DFT results

Compound & Symmetry & Method & Result \\
\hline
K2LiBaBr5 & Cmc21 & r2SCAN+rVV10 & 3p-projected electron count per K site in the occupied bands 6.0; mean energy of the filled potassium 3p states measured from the valence band edge -12.01 eV; 5p-projected electron count per Ba site in the occupied bands 6.0; mean energy of the filled barium 5p states measured from the valence band edge -11.30 eV; 4p-projected electron count per Br site in the occupied bands 5.8; mean energy of the filled bromine 4p states measured from the valence band edge -1.16 eV \\
Zr$_3$RhPt$_2$Zn$_2$Al & Amm2 & r²SCAN & compression modulus 159 GPa \\